DFT results

We ran DFT (r2SCAN) on CsAlO2 (cesium aluminate) (Fd-3m) and found that its static dielectric constant is 11.3.

When K4BeSb2 (R-3m) is calculated with r²SCAN+rVV10, the static dielectric constant is 7.4.

We ran DFT (r2SCAN) on Ba3O2Te (Immm) and found that its static dielectric constant is 20.8.

We ran DFT (r2SCAN) on La3InS6 (Pnn2) and found that its static dielectric constant is 19.4.

We ran DFT (r2SCAN) on ZrSn2S6 (P-3m1) and found that its static dielectric constant is 17.9.

We ran DFT (r2SCAN) on Ra2PbF6 (Fmm2) and found that its static dielectric constant is 11.8.

When RbCu2I3 (Cmcm) is calculated with r²SCAN+rVV10, the static dielectric constant is 7.8.

We ran r²SCAN+rVV10 on LaTe2O5Cl (P-1) and found that its static dielectric constant is 28.1.

When TlAlS2 (C2/c) is calculated with r²SCAN+rVV10, the static dielectric constant is 25.4.

When K3AuTe2 (R-3c) is calculated with r²SCAN+rVV10, the static dielectric constant is 6.8.

When Cs3LaI4Br2 (P-4) is calculated with r²SCAN+rVV10, the static dielectric constant is 7.1.

We ran r²SCAN+rVV10 on SrGa2SiS6 (P1) and found that its static dielectric constant is 14.0.